First-principles data

β-silicon nitride, Si self-interstitial (Siᵢ), -3 charge state, spin 1/2, near-C3h symmetry by HSE06 hybrid DFT → total net spin on nitrogen atoms 0.29 electrons, total net spin on silicon atoms 0.71 electrons